First-principles data

crystal & symmetry & method & result \\
\hline
MnFeSi & P$\bar{6}$2m & DFT (r2SCAN) & volume 12.1 Å³/atom \\
BaMgAg & Pnma & DFT (r2SCAN) & reflectance (450 nm) 52 %; reflectance (550 nm) 63 %; reflectance (633 nm) 64 %; reflectance (650 nm) 65 % \\
Sb8Se9 & R-3m & r2SCAN+rVV10 & formation energy -0.23 eV/atom \\
Mg$_2$Ni$_3$P & P6$_3$/mmc & DFT (r2SCAN) & reflectance (450 nm) 51 %; reflectance (550 nm) 45 %; reflectance (633 nm) 50 %; reflectance (650 nm) 51 % \\
TaVRh$_2$ & P4/mmm & DFT (r2SCAN) & field gradient Vzz (Ta) -4.93 ×10²¹ V/m²; field gradient's asymmetry (Ta) 0.06; quadrupole coupling size (Ta) 378 MHz; highest NQR line (Ta) 80.9 MHz; field gradient Vzz (V) 2.12 ×10²¹ V/m²; field gradient's asymmetry (V) 0.17 \\
SmCoAsO & P4/nmm & DFT (r2SCAN) & states at the Fermi level per eV per atom of its element (Sm 5d) 0.097; states at the Fermi level per eV per atom of its element (Co 3d) 0.49; states at the Fermi level per eV per atom of its element (As 4s) 0.006; states at the Fermi level per eV per atom of its element (As 4p) 0.26; states at the Fermi level per eV per atom of its element (O 2p) 0.028 \\
KHgCrCl$_6$ & P$\bar{3}$1c & r2SCAN+U+rVV10 & energy above hull 35 meV/atom; density 3.42 g/cm³; formation energy with spin-orbit coupling -1.368 eV/atom \\
Dy$_2$Cu$_2$In & P4/mbm & DFT (r2SCAN) & wavelength (dip in reflectance) 530 nm; reflectance (dip in reflectance) 43 % \\
EuBr$_3$·6H$_2$O & P2/c & r2SCAN+rVV10 & nearest neighbours (O–H) 0.97 Å; nearest neighbours (H–Br) 2.26 Å; nearest neighbours (Eu–O) 2.39 Å \\
triclinic CsPuBr₂Cl₆ & P1̄ & r2SCAN+rVV10 & calculated band gap 0.64 eV \\
CaCuMg14O16 & P4/mmm & DFT (r2SCAN) & shear modulus 120 GPa; Young's modulus 289 GPa; Poisson ratio 0.20; density 3.77 g/cm³; hydrostatic bulk modulus 162 GPa; universal anisotropy index 0.16 \\
C$_5$H$_9$N$_3$ & P2$_1$/c & r2SCAN+rVV10 & mean Bader charge (C) 0.61 e; mean Bader charge (H) 0.08 e; mean Bader charge (N) -1.26 e \\
CaPd$_2$As$_2$ & P4/mmm & DFT (r2SCAN) & formation energy -0.77 eV/atom \\
TiSiS & P4/nmm & DFT (r2SCAN) & formation energy -1.07 eV/atom \\
BaSr$_2$ZnO$_4$ & Cmcm & DFT (r2SCAN) & electron effective mass 0.47 m_e \\
Sc$_2$AuZn$_{16}$ & R3m & DFT (r2SCAN) & absorption of a small sphere in water (400 to 700 nm) 10 μm²/μm³; absorption of a small sphere in water (700 to 1350 nm) 5.1 μm²/μm³ \\